r²SCAN run on rhombohedral CdCN2 [R-3m, #166], V_C (q = 0) center, C-rich finished: formation energy of the unrelaxed defect = 8.01 eV, change in total magnetic moment = 2 μB
r2SCAN+rVV10 with HSE06 band edges run on BaB2Se4 [Cc], interstitial H (remark: further charges may be stable) finished: (1-/1+) CTL above the VBM = 1.02 eV, (1-/1+) CTL below the CBM = 1.91 eV
r²SCAN run on cubic MnCo [Pm-3m, #221], (100) face, terminated by Co over Mn finished: electron work function = 4.15 eV
r2SCAN+rVV10 with HSE06 band edges run on BaHgSe2 [Pmc21], Hg on Ba's site, site 2a at 0 0.39 0.32, in the growth that favours it most finished: energy of formation for net charge +2 with the electron chemical potential at the VBM = 0.98 eV, energy of formation for net charge +1 with the electron chemical potential at the VBM = 1.47 eV, energy of formation for net charge 0 with the electron chemical potential at the VBM = 0.99 eV, energy of formation for net charge -1 with the electron chemical potential at the VBM = 2.36 eV, energy of formation for net charge -2 with the electron chemical potential at the VBM = 3.73 eV